First-principles data

Formula, Symmetry, Case, Method, Remark, Result
tetragonal titanium orthosilicate (TiSiO4), P-421m, lattice fixed to that of GeSiO4, r2SCAN+D3(BJ)-ATM, -, arithmetic mean of the Voigt and Reuss shear moduli 145.6 GPa; Hill-averaged Young's modulus 383.8 GPa; elastic stiffness constant C11 410.3 GPa; elastic stiffness constant C12 340.2 GPa; elastic stiffness constant C13 244.2 GPa
rhombohedral WTiC, R3m, -, PBEsol, doubtful: it includes the strain energy of another functional's geometry, ΔH_f -0.42 eV/atom